Calculated properties

thermal ALD of rhodium films on the (211) face of rhodium by successive exposures to [Rh(η5-C5H4Et)(η4-1,3-cyclohexadiene)], O2 and H2, doses: 10 Pa for 2 s then 100 Pa for 10 s then 100 Pa for 10 s, with 5 s purges, chd: 1,3-cyclohexadiene; a mean-field microkinetic model on r2SCAN+rVV10//rev-vdW-DF2 (worse than guessing on published processes) (remark: this model missed its lab check; every site acts as a step edge in the model; the precursor already loosens a ligand as it lands; the model has no sink for the precursor's carbon, so any that stays limits growth; saturation is unsure, as dense layers rebuild the surface; the slab's lower magnetic state isn't used; no growth of Rh; that may be false, as this functional puts deposition too far uphill); net Rh gain per ALD cycle at a substrate temperature of 100 °C 0.014 atoms/nm²